First-principles data

Compound	Symmetry	Method	Result
monoclinic EuMnI4	P2/m	r2SCAN+U+rVV10	nearest neighbours (Mn–I) 2.96 Å; nearest neighbours (Eu–I) 3.20 Å
monoclinic NbCoPt6	C2/m	r2SCAN meta-GGA	nearest neighbours (Pt–Pt) 2.74 Å; nearest neighbours (Nb–Pt) 2.76 Å; nearest neighbours (Co–Pt) 2.77 Å
VWCrRh9	R3m	r2SCAN meta-GGA	nearest neighbours (Cr–Rh) 2.63 Å; nearest neighbours (Rh–Rh) 2.65 Å; nearest neighbours (V–Rh) 2.65 Å; nearest neighbours (W–Rh) 2.66 Å
Y2Co3	Cmce	r2SCAN meta-GGA	nearest neighbours (Co–Co) 2.32 Å; nearest neighbours (Y–Co) 2.85 Å
trigonal CoIrAsO6	P-31c	r2SCAN+U	nearest neighbours (As–O) 1.85 Å; nearest neighbours (Ir–O) 1.95 Å; nearest neighbours (Co–O) 2.12 Å
monoclinic Zr2Ta4Zn3C3	C2/c	r2SCAN meta-GGA	nearest neighbours (Ta–C) 2.14 Å; nearest neighbours (Zr–C) 2.33 Å; nearest neighbours (Zn–Zn) 2.74 Å
orthorhombic FeTaO4 (iron(III) tantalate)	Cmmm	r2SCAN+U	nearest neighbours (Ta–O) 1.96 Å; nearest neighbours (Fe–O) 2.01 Å
trigonal C6H18Cl2N18O4Zn	P3	r2SCAN+rVV10	nearest neighbours (N–H) 1.02 Å; nearest neighbours (C–H) 1.08 Å; nearest neighbours (C–N) 1.30 Å; nearest neighbours (O–Cl) 1.45 Å; nearest neighbours (Zn–N) 2.05 Å; nearest neighbours (H–Cl) 2.25 Å
cubic Rh2CdIn	Fm-3m	r2SCAN meta-GGA	nearest neighbours (Rh–Cd) 2.77 Å; nearest neighbours (Rh–In) 2.77 Å
rhombohedral KAg2VCl6	R3	r2SCAN+U+rVV10	nearest neighbours (V–Cl) 2.40 Å; nearest neighbours (Ag–Cl) 2.64 Å; nearest neighbours (K–Cl) 2.96 Å
C8H6N2O2	P-1	r2SCAN+rVV10	nearest neighbours (H–N) 1.01 Å; nearest neighbours (C–H) 1.08 Å; nearest neighbours (C–N) 1.16 Å; nearest neighbours (C–O) 1.24 Å; nearest neighbours (C–C) 1.37 Å
trigonal CaTi(PO4)2	P-3m1	r2SCAN meta-GGA	nearest neighbours (P–O) 1.50 Å; nearest neighbours (Ti–O) 1.93 Å; nearest neighbours (Ca–O) 2.54 Å
trigonal PtCuZn	P3m1	r2SCAN meta-GGA	nearest neighbours (Cu–Zn) 2.39 Å; nearest neighbours (Pt–Zn) 2.69 Å
orthorhombic K2Co3(SO4)3(OH)2·2H2O	Cmc2_1	r2SCAN+U	nearest neighbours (H–O) 0.96 Å; nearest neighbours (S–O) 1.47 Å; nearest neighbours (Co–O) 2.05 Å; nearest neighbours (K–O) 2.85 Å
CaAu2Zn5	Immm	r2SCAN meta-GGA	nearest neighbours (Au–Zn) 2.57 Å; nearest neighbours (Ca–Au) 3.12 Å
orthorhombic Pd3AgHg2	Cmmm	r2SCAN meta-GGA	nearest neighbours (Pd–Hg) 2.78 Å; nearest neighbours (Pd–Ag) 2.83 Å
rhombohedral Na2Pd3Sn2	R-3m	r2SCAN meta-GGA	nearest neighbours (Pd–Sn) 2.65 Å; nearest neighbours (Pd–Pd) 2.94 Å; nearest neighbours (Na–Na) 3.04 Å
monoclinic US2I2	C2/m	r2SCAN+rVV10	nearest neighbours (S–S) 2.06 Å; nearest neighbours (U–S) 2.76 Å; nearest neighbours (U–I) 3.09 Å
Zr2MnZn16	R3m	r2SCAN meta-GGA	nearest neighbours (Zn–Zn) 2.47 Å; nearest neighbours (Mn–Zn) 2.62 Å; nearest neighbours (Zr–Zn) 2.95 Å; nearest neighbours (Zr–Mn) 3.00 Å
triclinic MgPd7Au4	P-1	r2SCAN meta-GGA	nearest neighbours (Mg–Pd) 2.78 Å; nearest neighbours (Pd–Pd) 2.78 Å; nearest neighbours (Pd–Au) 2.79 Å
monoclinic Ba3AlSn3	C2/m	r2SCAN meta-GGA	nearest neighbours (Al–Sn) 2.79 Å; nearest neighbours (Sn–Sn) 2.99 Å; nearest neighbours (Ba–Sn) 3.35 Å; nearest neighbours (Ba–Al) 3.62 Å
monoclinic MgSn4	P2_1/c	r2SCAN meta-GGA	nearest neighbours (Sn–Sn) 2.90 Å; nearest neighbours (Mg–Sn) 2.93 Å
monoclinic Sr3Pd4Si2	C2/m	r2SCAN meta-GGA	nearest neighbours (Pd–Si) 2.39 Å; nearest neighbours (Sr–Pd) 3.08 Å
tetragonal Mg4RhCu3	P4/mmm	r2SCAN meta-GGA	nearest neighbours (Mg–Cu) 2.68 Å; nearest neighbours (Mg–Rh) 2.68 Å
monoclinic K3LiPa2S6	C2/m	r2SCAN+rVV10	nearest neighbours (Pa–S) 2.75 Å; nearest neighbours (Li–S) 2.84 Å; nearest neighbours (K–S) 3.13 Å
orthorhombic CeGdS3	Pnma	r2SCAN meta-GGA	nearest neighbours (Gd–S) 2.77 Å; nearest neighbours (Ce–S) 2.84 Å
cubic Y4Rh7Ge6	Im-3m	r2SCAN meta-GGA	nearest neighbours (Rh–Ge) 2.56 Å; nearest neighbours (Y–Rh) 2.95 Å
tetragonal BaPr2CuO5	P4/mbm	r2SCAN+U	nearest neighbours (Cu–O) 1.93 Å; nearest neighbours (Pr–O) 2.37 Å; nearest neighbours (Ba–O) 2.93 Å
monoclinic Cu2UBr6	C2/c	r2SCAN+rVV10	nearest neighbours (Cu–Br) 2.34 Å; nearest neighbours (U–Br) 2.79 Å
orthorhombic Cs2CuAuF8	Immm	r2SCAN+U	nearest neighbours (Cu–F) 1.76 Å; nearest neighbours (Au–F) 1.93 Å; nearest neighbours (Cs–F) 3.00 Å
Cs2Dy2NpS6	C2/m	r2SCAN+rVV10	nearest neighbours (Np–S) 2.70 Å; nearest neighbours (Dy–S) 2.74 Å; nearest neighbours (Cs–S) 3.49 Å
triclinic Ca2AgCuF8	P-1	r2SCAN meta-GGA	nearest neighbours (Cu–F) 1.89 Å; nearest neighbours (Ag–F) 2.08 Å; nearest neighbours (Ca–F) 2.30 Å